Calculated properties

## hexagonal zirconium germanide Zr₂Ge in P6̄2m
DFT-LDA results
electronic density of states near the Fermi level (within about 0.4 eV): 0.773 states/eV per atom

## Sr2NiCu, (10-10) film, about 7 Å thick (on the ordered crystal's own axes)
HSE results
remark: doubtful
electronic density of states near the Fermi level (within about 0.2 eV): 0.679 states/eV per atom

## VPd5 in Cmmm, (100) surface, 5.8 Å film
SevenNet-0 (machine-learned potential) results
surface formation energy: 1.6 J/m²

## trigonal ordered Mg₀.₅Hg₀.₅Te(112̄0) surface in P3m1, t_film = 6.9 Å
TM results
valence band maximum below the vacuum level: 5.4 eV

## tetragonal yttrium rhodium gallium silicide YRh₂GaSi(100) surface in P4/nmm, t_film = 8.1 Å
r²SCAN results
surface formation energy: 1.6 J/m²

## akimotoite (MgSiO3) in R-3, Pd substituting for Si, 1 in 14
r2SCAN+D3(BJ) results
remark: doubtful: it includes the strain energy of another functional's geometry
substitution energy: 7.9 eV

## orthorhombic intermetallic Ag₁₄GaSn in Amm2, neutral Ag vacancy defect (VAg) (site 7 of 7), 32-site supercell
GGA-PBEsol results
electronic density of states near the Fermi level (within about 0.4 eV): 0.289 states/eV per atom

## tetragonal aluminum titanium tantalum oxide AlTiTaO₆(100) surface in P4₂nm, t_film = 6.9 Å
GGA-PBEsol results
E_vac − E_CBM: 5.4 eV

## tetragonal intermetallic AgCu₉(101) surface in P4/mmm, t_film = 7.7 Å
GGA-PBEsol results
surface formation energy: 1.8 J/m²

## ilmenite-type magnesium metagermanate in R3̄
TASK results
reflectivity at 589 nm: 6.964 %
refractive index at 589 nm: 1.717
Im(ñ) at 589 nm: 0.000
refractive index at 193 nm: 2.036
Im(ñ) at 193 nm: 0.155
experiment: MgGeO3 (phase not stated): refractive index 1.741 (at 589 nm, least principal value)

## tetragonal intermetallic La₅PtZn₄ in P4/mmm
r²SCAN results
V/N: 26 Å³ per atom

## monoclinic chromium zirconium sulfide Cr₂ZrS₄(001) surface in C2/m, t_film = 16.2 Å
HSE results
remark: doubtful: it includes the strain energy of another functional's geometry
surface formation energy: 0.3 J/m²

## orthorhombic intermetallic TiPt₅(100) surface in Cmmm, t_film = 9.7 Å
AM05 results
calculated electronic band gap: 0.0 eV

## CuPbAsO4 in P-1, (010) surface, 11.4 Å film
GGA-PBEsol results
surface formation energy: 0.3 J/m²

## tetragonal CsO₄Br in I4₁/amd, neutral Br vacancy defect (VBr), 24-atom cell, chemical potentials of the pure elements
HSE results
formation energy E_f: 0.3 eV

## cubic barium palladium germanide BaPdGe(001) surface in P2₁3, t_film = 6.7 Å
r2SCAN+D3(BJ) results
work function φ: 3.1 eV

## hexagonal intermetallic Ti₆CuAl in P6̄m2, neutral Ti self-interstitial (Tiᵢ), 24-atom cell, chemical potentials of the pure elements
DFT-LDA results
remark: doubtful: it includes the strain energy of another functional's geometry
formation energy E_f: 1.0 eV

## RbAg3Se2 in P-3m1
r²SCAN results
lattice parameter a: 5.850 Å
c: 6.351 Å

## monoclinic AsSBr in P2₁/m, isolated sheet, N = 2 layers
DFT-LDA results
E_vac − E_CBM: 5.0 eV

## Mg2Y3Au3Zn in Amm2, (010) surface, 6.5 Å film
HSE results
remark: doubtful: it includes the strain energy of another functional's geometry
surface formation energy: 1.3 J/m²

## tetragonal hafnium titanium tantalum nitride Hf₂TiTaN in P4/mmm, substitutional Zr on the Hf site (ZrHf), 1 in every 12 substituted
optPBE-vdW results
remark: doubtful: it includes the strain energy of another functional's geometry
substitution energy: 0.0 eV

## hexagonal titanium germanide Ti₂Ge(101̄0) surface in P6₃/mmc, t_film = 11.6 Å
PET-MAD-S 1.6 (machine-learned potential) results
surface formation energy: 2.1 J/m²

## cubic intermetallic ScIrCoIn in F4̄3m, neutral antisite Sc on the In sublattice (ScIn), 32-atom cell, chemical potentials of the pure elements
HSE results
remark: doubtful: it includes the strain energy of another functional's geometry
formation energy E_f: -1.0 eV

## yttrium triiodide (YI₃), substitutional Hf on the Y site (HfY) in a sheet, 1 in every 8 substituted
HSE results
lattice parameter a: 7.621 Å
height difference Δz between the highest and lowest atoms: 3.522 Å
⟨d_NN⟩ (dopant site, 6-fold coordination): 2.900 Å
per-atom area change ΔA/A_0: -1.314 %

## trigonal barium strontium magnesium hydride BaSrMgH₆ in P3m1
RPA@r2SCAN results
ΔE_f: -0.5 eV atom⁻¹

## 6R-TaSe2 in R3m, Sn substituting for Se (site 4 of 4), 6.25% Sn
HSE results
remark: doubtful: the cells may differ in a second way, such as a distortion that only some of them made, so their differences needn't come from the stated change
electronic density of states near the Fermi level (within about 0.4 eV): 0.404 states/eV per atom

## orthorhombic intermetallic SrAg₅Al₇ in Imm2, substitutional Pd on the Ag site (PdAg) (12-fold site), x_Pd = 10%
HSE results
electronic density of states near the Fermi level (within about 0.4 eV): 0.232 states/eV per atom

## tetragonal Ag₂HgGeTe₄ in I4̄2m
GGA-PBEsol results
ΔE_f: -0.1 eV atom⁻¹

## Mg3Ga in P-6m2, (11-20) surface, 6.4 Å film
r²SCAN results
surface formation energy: 0.7 J/m²

## rhombohedral barium lanthanum telluride BaLaTe₂(112̄0) surface in R3̄m, t_film = 4.6 Å
MACE-MPA-0 (machine-learned potential) results
surface formation energy: 0.5 J/m²

## NbCoB2 in Pnma, Zn substituting for Co, 1 in 8
r²SCAN results
electronic density of states near the Fermi level (within about 0.4 eV): 0.480 states/eV per atom

## tetragonal yttrium platinum phosphide YPt₃P(100) surface in I4mm, t_film = 7.9 Å
HSE results
electronic density of states near the Fermi level (within about 0.2 eV): 0.344 states/eV per atom